rock-salt LiH, (110) slab, 9.9 Å film | LAK | ionization potential (IP) 4.6 eV
trigonal ScAlN₂ [No. 156], neutral interstitial Cu, 36-atom cell | DFT (LDA) (remark: doubtful) | M_tot per cell 0.106 μ_B | max. atomic spin moment m_s 0.024 μ_B